First-principles data

## MgTaBi [P4/nmm, no. 129], in the MgHfBi lattice
DFT (r2SCAN) results
calculated E_gap: 0.0 eV

## Na3Mn2BiO6 [C2/m, no. 12]
PBE0-1/3 results
calculated E_gap: 3.7 eV

## cubic potassium hexabromoiridate(IV)
hybrid DFT (HSE06) results
calculated E_gap: 0.0 eV

## NaCl-type yttrium monotelluride
v2-sregTM results
calculated E_gap: 0.0 eV
observed: band gap 0 eV (a metal, no gap)

## NbTiW4CN5 [Pm, no. 6]
r2SCAN+rVV10 results
calculated E_gap: 0.0 eV

## Rb4KNaLi2Te4 [I-42m, no. 121], in the Rb4NaAgLi2Te4 lattice
TPSSh results
calculated E_gap: 3.2 eV

## Mo6NiGa [Pm-3, no. 200]
BEEF-vdW results
calculated E_gap: 0.0 eV

## MgTi4Ag2Zn [R-3m, no. 166]
PBEsol+SOC results
calculated E_gap: 0.0 eV